DFT results

When Mn₄CaSrP₄ (space group Cmmm, orthorhombic) is calculated with hybrid DFT (HSE06), the net magnetic moment μ is 1.93 Bohr magnetons per atom. We ran PBEsol+SOC on NiFe₂Mn (space group I4/mmm, tetragonal) (remark: doubtful) and found that its net magnetic moment μ is 0.47 Bohr magnetons per atom. We ran hybrid DFT (HSE06) on Cu₄FeS₄ (space group I4̄2m, tetragonal) (under uniaxial strain of +1% in the [001] direction) and found that its net magnetic moment μ is 0.44 Bohr magnetons per atom. We ran BLYP+SOC on Mn₃MgSe₂Te₂ (space group P3m1, trigonal) (at p = 8 GPa) and found that its net magnetic moment μ is 1.13 Bohr magnetons per atom.